First-principles data

Crystal  Symmetry  Case  Functional  Remark  Result
In4AlP5  Cm  neutral P vacancy (site 1 of 5), 30-atom cell  r²SCAN  doubtful: the moment doesn't fit the electron count, so bands are partly filled on this k-mesh  total magnetic moment per cell 0.625 Bohr magnetons; largest single-site spin moment (m_max) 0.058 Bohr magnetons
B1 S3 Tl1  P2₁/c, no. 14  Si_{Tl}, x_Si = 25%  HSEsol  -  calculated largest spacing between adjacent energy levels near the Fermi level 1.126 eV; calculated energy gap between occupied and unoccupied states 1.126 eV; total magnetic moment per cell 1 Bohr magnetons; largest single-site spin moment (m_max) 0.240 Bohr magnetons
niobium oxyphosphate  P4/nmm, no. 129  -  PBEsol  -  heat of formation -2.59 eV atom⁻¹
Mo4 Ta1 Y1  F4̄3m, no. 216  -  MACE-MPA-0 (machine-learned potential)  -  volume 18.3 Å^3/atom